[DFT-r2SCAN] GaPtMn [F-43m]: density = 10.01 g/cm³, energy above competing phases = 107 meV/atom, cohesive energy = 4.47 eV/atom, states at Fermi level = 0.43 per eV per atom
[r2SCAN with the gap of HSE06, with independent particles] AgLaCaSeS2 [Pnma], gap: HSE06, wavelength: 248, period: 100, width: 27, height: 150: film's refractive index n at 248 nm = 2.80, film's extinction coefficient k at 248 nm = 1.55
[DFT-r2SCAN] Pd2Ba3S [Cmmm], temperature: 300: share of the heat-carrying phonons' scattering that is by four-phonon collisions at 300 K by the Boltzmann equation in r2SCAN = 21.4 %, free path beyond which half of the heat is carried at 300 K by the Boltzmann equation in r2SCAN = 7.2 nm
[DFT-r2SCAN] Nb2Ta2Ca3O8F2 [P21/m]: density = 6.46 g/cm³, energy above competing phases = 21 meV/atom, cohesive energy = 6.65 eV/atom
[DFT-PBEsol] Ga6Rh [Ccce]: formation energy = -0.26 eV/atom
[DFT-r2SCAN] OsMn3W2 [P63/mmc]: bulk modulus = 217 GPa
[HSE06, as a correction to r2SCAN] Si2Te3 [C2], (001) surface: ionisation energy by HSE06 = 5.55 eV, electron affinity by HSE06 = 3.66 eV
[DFT-r2SCAN] RhTc3Y2 [P63/mmc], spin-orbit: if heavy: logarithmic mean energy of the phonons that couple in r2SCAN, with any correction for spin-orbit coupling = 12.8 meV, London penetration depth without defects in r2SCAN, with any correction for spin-orbit coupling = 52 nm, coherence length without defects in r2SCAN, with any correction for spin-orbit coupling = 498 nm, spread of the superconducting gap over the Fermi surface in r2SCAN, with any correction for spin-orbit coupling = 118 %, product of λ and the phonons' mean square energy in r2SCAN, with any correction for spin-orbit coupling = 133 meV²
[r2SCAN+U] AuCu3O2 [I4132], (211) facet: surface energy = 0.82 J/m2
[r2SCANh] BiPbTe4 [R-3m]: volume = 35.8 Å³/atom
[r2SCAN+rVV10] Nd2BiO2 [Cmce]: formation energy = -2.86 eV/atom
[DFT-HSE06] TaBiRb2O6 [Fm-3m]: volume = 13.8 Å³/atom
[Meep, on r2SCAN with the gap of HSE06] PdMg2H4 [C2/c]: wire-grid extinction ratio at 193 nm = 18.2 dB, wire-grid transmittance at 193 nm = 27 %
[DFT-r2SCAN] Ag3LaO6 [C2/m]: shear modulus = 32 GPa, Young's modulus = 86 GPa
[DFT-HSE06] KCrF3 [Pnma]: formation energy = -2.87 eV/atom
[AMSET without the carriers' screening of phonons (r2SCAN's bands fitted to HSE06's, with spin-orbit coupling)] sulvanite-type copper tantalum telluride, temperature: 900, bands: hse06, carriers: electrons, doping: 19: Seebeck coefficient with 10¹⁹ electrons per cm³ at 900 K by AMSET = -544 μV/K, peak power factor with electrons at 900 K by AMSET = 41.2 μW/(cm K²), peak power factor with electrons at 900 K by AMSET along the best axis = 41.2 μW/(cm K²), ratio of the best axis's peak power factor with electrons at 900 K by AMSET to the worst axis's at that doping = 1.0, peak figure of merit with electrons at 900 K for an assumed lattice = 2.13
[DFT-HSE06] BeRaSiS4 [I222]: calculated band gap = 4.41 eV
[DD-RSH-CAM with spin-orbit coupling] SnRb2Te4 [C2/m]: calculated excess of the least direct gap over the band gap by DD-RSH-CAM = 0.05 eV
[r2SCAN+U, with HSE06's ε∞] TiNiCu2O4 [C2/m]: static dielectric constant = 25.9
[r2SCAN+U] orthorhombic lutetium manganite: magnetic moment = 0.80 μB/atom
[DFT-r2SCAN] Nb2ZrC3 [P4/nmm], spin-orbit: if heavy: logarithmic mean energy of the phonons that couple in r2SCAN, with any correction for spin-orbit coupling = 20.7 meV, London penetration depth without defects = 48 nm, coherence length without defects in r2SCAN, with any correction for spin-orbit coupling = 29 nm, spread of the superconducting gap over the Fermi surface in r2SCAN, with any correction for spin-orbit coupling = 69 %, product of λ and the phonons' mean square energy in r2SCAN, with any correction for spin-orbit coupling = 1275 meV²
[DFT-r2SCAN] W2VO6 [P42/mnm]: formation energy = -2.31 eV/atom
[DFT-r2SCAN] Gd2HfO5 [Cmcm]: volume = 16.0 Å³/atom
[HSE06 with independent particles, at long wavelengths] tantalum oxynitride [Pbca], wavelength: 193: long-wave refractive index by independent particles on HSE06's bands = 2.49, long-wave birefringence by independent particles on HSE06's bands = 0.099